Calculations on AuScGe in F-43m (uniaxial [111] strain of +1.6%) with EV93 yield a theoretical minimum vertical band gap of 0.904 eV.